1. tantala [Pbam], neutral H in an interstitial position, 28-atom supercell: DFT-r2SCAN largest host-atom relaxation distance 0.420 angstrom
2. δ-AuSn [P63/mmc], neutral B interstitial, 32-atom cell: DFT-PBE largest host-atom relaxation distance 1.036 angstrom
3. Sn3GeO8 [Pmmm], neutral F in an interstitial position, 24-atom supercell: DFT-PBEsol largest host-atom relaxation distance 0.877 angstrom
4. CrAuS2 [R-3m], neutral C in an interstitial position, 32-atom supercell: DFT-PBEsol largest host-atom relaxation distance 1.010 angstrom
5. wurtzite GaN [P63mc], neutral F interstitial, 36-atom cell: DFT-PBEsol largest host-atom relaxation distance 0.117 angstrom
6. CuLa3GeSe7 [P63], neutral Se vacancy defect (site 3 of 3), 24-atom supercell: DFT-PBE largest host-atom relaxation distance 0.441 angstrom
7. MnLaSi2 [Cmcm], neutral Mn interstitial, 32-atom supercell: DFT-PBEsol largest host-atom relaxation distance 0.254 angstrom
8. PbSiC2 [P3m1], neutral Li in an interstitial position, 36-atom supercell: DFT-PBEsol largest host-atom relaxation distance 0.109 angstrom
9. zirconium mononitride [P63/mmc], neutral O in an interstitial position, 36-atom supercell: DFT-PBE largest host-atom relaxation distance 0.279 angstrom
10. Si3CGe2 [P3m1], neutral Cu in an interstitial position, 36-atom supercell: DFT-PBE (remark: doubtful: a reported test of magnetic order or of stability may not show what is said of it) largest host-atom relaxation distance 1.294 angstrom
11. GeSi3O8 [C2], neutral O interstitial, 24-atom supercell: DFT-PBE largest host-atom relaxation distance 0.828 angstrom
12. zinc silicate-II, neutral H in an interstitial position, 28-atom supercell: DFT-PBEsol largest host-atom relaxation distance 0.303 angstrom
13. TaScC2 [R-3m], neutral N in an interstitial position, 28-atom supercell: DFT-PBEsol largest host-atom relaxation distance 0.185 angstrom
14. cobalt [Fm-3m], neutral C in an interstitial position, 27-atom supercell: DFT-r2SCAN largest host-atom relaxation distance 0.096 angstrom
15. AlB2-type YB2 [P6/mmm], neutral H interstitial, 24-atom cell: DFT-r2SCAN largest host-atom relaxation distance 0.064 angstrom
16. Al3Ag [P4/mmm], neutral Al interstitial, 32-atom simulation cell, -1% equibiaxial strain parallel to (001): DFT-PBE largest host-atom relaxation distance 2.151 angstrom